At the HSE06 with independent particles, at long wavelengths level, chalcopyrite BeSnAs<sub>2</sub> (wavelength: 589) shows a zero-frequency refractive index n(0) from HSE06 bands in the IPA of 3.20 and a long-wavelength birefringence in the independent-particle approximation with HSE06 bands of 0.137.